DFT results

Compound & Method & Relaxed bond stiffness (inverse compliance) of the bond being cleaved [N/m] & Total Bader charge of the departing ligand in the reactant complex [e] \\
\hline
gas-phase reaction Os(CO)4 → Os(CO)3 + CO & PBE0-D3(BJ) & 250 & -0.20 \\